Calculated properties

Formula & Space group & Method & Remark & E$_f$ [eV/atom] \\
\hline
ordered CsI$_{0.5}$Br$_{0.5}$ & P4/mmm & r2SCAN+D4 & - & -2.05 \\
ordered Mg$_{0.5}$Zn$_{0.5}$SnO$_2$ & P4mm & PBE+D3(BJ) & - & -1.55 \\
Co$_2$FeMn & P2/m & r2SCAN & doubtful: it includes the strain energy of another functional's geometry & -0.07 \\
NbPb$_2$ScO$_6$ & Pmm2 & SevenNet-l3i5 (machine-learned potential) & - & -2.25 \\